DFT results

1. cobalt (space group Fm-3m), (111) cleavage, cut between atomic planes 2.00 Å apart: r2SCAN+rVV10 on rescaled PBEsol geometries (remark: not checked against measurements) relaxed W_sep (1×1 cell, total for the two surfaces) 5.52 J m⁻², unrelaxed cleavage energy (total for both faces) 5.64 J m⁻², maximum traction under rigid separation (estimated at the PBEsol peak-traction opening) 40.4 GPa